First-principles data

Calculations on K2PbO3 (#63) with r2SCAN (remark: doubtful) yield a hole mass (harmonic mean over directions) of 2.380 m_e.
With LDA (VWN), we obtain for CsLaTiNbO6 (#216) a density of states within about 0.2 eV of the Fermi level of 0.224 states/eV per atom.